Computed values

amorphous zirconium hafnium lanthanum oxide (Hf/(Zr+Hf+La) = 0.32, La/(Zr+Hf+La) = 0.05)
functional: r²SCAN+rVV10
remark: a learned potential made the glass; this method failed its lab check; its conductivities tend to be low
AF thermal conductivity at 300 K: 0.929 W/m-K
thermal diffusivity κ/(ρc) at 300 K: 0.370 mm²/s

amorphous Ge40Sb29Se31
functional: r²SCAN+rVV10
remark: a learned potential made the glass; this method failed its lab check; its conductivities tend to be low
AF thermal conductivity at 300 K: 0.184 W/m-K
thermal diffusivity κ/(ρc) at 300 K: 0.129 mm²/s

amorphous silicon yttrium aluminum oxide (Y/(Si+Y+Al) = 0.3, Al/(Si+Y+Al) = 0.17)
functional: r²SCAN+rVV10
remark: a learned potential made the glass; this method failed its lab check; its conductivities tend to be low
AF thermal conductivity at 300 K: 0.793 W/m-K
thermal diffusivity κ/(ρc) at 300 K: 0.388 mm²/s

amorphous indium silicon zinc oxide (Si/(In+Si+Zn) = 0.2, Zn/(In+Si+Zn) = 0.16)
functional: r²SCAN+rVV10
remark: a learned potential made the glass; this method failed its lab check; its conductivities tend to be low
AF thermal conductivity at 300 K: 0.687 W/m-K
thermal diffusivity κ/(ρc) at 300 K: 0.283 mm²/s

amorphous tantalum lanthanum oxide (La/(Ta+La) = 0.38)
functional: r²SCAN+rVV10
remark: a learned potential made the glass; this method failed its lab check; its conductivities tend to be low
AF thermal conductivity at 300 K: 0.685 W/m-K
thermal diffusivity κ/(ρc) at 300 K: 0.308 mm²/s

amorphous ZrAlON (29 at.% Zr, 8.7 at.% Al, 44.9 at.% O and 17.4 at.% N)
functional: r²SCAN+rVV10
remark: a learned potential made the glass; this method failed its lab check; its conductivities tend to be low
AF thermal conductivity at 300 K: 0.997 W/m-K
thermal diffusivity κ/(ρc) at 300 K: 0.413 mm²/s

amorphous SiBaYON (26.7 at.% Si, 7.6 at.% Ba, 3.8 at.% Y, 51.9 at.% O and 9.9 at.% N)
functional: r²SCAN+rVV10
remark: a learned potential made the glass; this method failed its lab check; its conductivities tend to be low
AF thermal conductivity at 300 K: 0.645 W/m-K
thermal diffusivity κ/(ρc) at 300 K: 0.349 mm²/s

amorphous hafnium silicon scandium oxide (Si/(Hf+Si+Sc) = 0.29, Sc/(Hf+Si+Sc) = 0.15)
functional: r²SCAN+rVV10
remark: a learned potential made the glass; this method failed its lab check; its conductivities tend to be low
AF thermal conductivity at 300 K: 0.695 W/m-K
thermal diffusivity κ/(ρc) at 300 K: 0.302 mm²/s